DFT results

amorphous In-Ga-Zn-O (In:Ga:Zn = 2:1:1), O atom (neighbours Zn at 1.95 Å (which has 4 O), In at 2.22 Å (5 O), In at 2.22 Å (6 O), Zn at 2.34 Å (5 O)), defect-free, quenched sample 4, 1 eV broadening, energy scale calibrated to ZnO's measured peak by r²SCAN with a full core hole (remark: such values missed their lab check; a learned potential made the glass) -> onset energy of the oxygen K-edge NEXAFS spectrum at the 0.25 Mb level 531.68 eV, normalized first moment of the O K-edge XAS spectrum over 528–548 eV 537.71 eV, position of the 1st of 2 absorption peaks at the O K edge 533.5 eV, E_peak (O K-edge XAS, 2nd of 2 peaks) 537.7 eV
InGaZnO4 in the amorphous state, O atom (of those within 4 Å) whose 1s level changes most at an O vacancy (charge +2) by r²SCAN with a full core hole (remark: such values missed their lab check; a learned potential made the glass; some sites include a lasting rearrangement of the glass) -> photon energy at which the O K-edge cross-section first reaches 0.25 Mb, averaged over the 3 sites bonded to 1 In and 2 Zn (1 eV broadening, calibrated to the measured ZnO peak) 531.58 eV, center of gravity of the O K-edge absorption from 528 to 548 eV (mean of 64 sites, 1 eV broadening, energy scale calibrated to the measured ZnO peak) 538.46 eV, minimum over 64 sites of the intensity-weighted mean energy of the O K-edge absorption in the 528–548 eV range, with 1 eV broadening and calibration to the measured ZnO peak 537.96 eV, highest O K-edge XAS centroid among 64 sites (528–548 eV window, 1 eV broadening, aligned to the experimental peak of ZnO) 539.05 eV, O K-edge centroid scatter (1σ, 64 sites) 0.26 eV, O K-edge XAS centroid (528–548 eV, 1 eV broadening, calibrated to the measured ZnO peak), averaged over the 3 sites bonded to 2 Ga and 2 Zn 538.71 eV